Simulation summary

V_O near the a-Al2O3/a-InGaZn4O7 interface, 1.3 Å from interface 2 in a-Al2O3, coordinated by 2 Al and 1 In
functional: r2SCAN
remark: one site in one model; shallow levels aren't counted; includes a wider rearrangement of the stack; a lower structure may be missing
stable charge state q for any EF in the a-InGaZn4O7 gap: 2 e

interstitial H near the a-HfO2/a-InGaZn4O7 interface, distance to interface 2 = 0.5 Å, in a-InGaZn4O7, CN(O) = 1 at q = +1, CN(Zn) = 2 at q = -1
functional: HISS
remark: one site in one model; shallow levels aren't counted
stable charge state q for any EF in the a-InGaZn4O7 gap: 1 e